DFT results

| crystal | symmetry | theory | result |
|---|---|---|---|
| Hf<sub>3</sub>NiRhPdAl<sub>3</sub> | P-6 | r2SCAN | interband imaginary permittivity ε″ at 0.5 eV 15; interband imaginary permittivity ε″ at 0.75 eV 13; interband imaginary permittivity ε″ at 1 eV 39; interband imaginary permittivity ε″ at 1.25 eV 40; interband imaginary permittivity ε″ at 1.5 eV 28; interband imaginary permittivity ε″ at 2 eV 24 |
| C<sub>15</sub>H<sub>13</sub>Br<sub>2</sub>ClN<sub>2</sub>O<sub>3</sub> | P-1 | r2SCAN+rVV10 | electron effective mass for density of states calculations 5.4 m_e; effective DOS N<sub>c</sub> (T = 300 K) 3.1e+20 cm⁻³; energy separation to the next conduction band 0.18 eV; m<sub>h</sub> 4.7 m_e; effective hole mass for density of states calculations 4.4 m_e; VB effective density of states at 300 K 2.3e+20 cm⁻³ |